First-principles data

V_O near the m-ZrO2(001)/a-SiO2 interface (6.2 Å into the amorphous SiO2 from interface 2, at a site bonded to 2 Si) was studied in r2SCAN meta-GGA (remark: one site in one model; includes a wider rearrangement of the stack; not converged with the cell's size; the same calculation in HSE06 missed its lab check), where its CTL (+2/0) relative to the m-ZrO2 VBM equals 2.01 eV.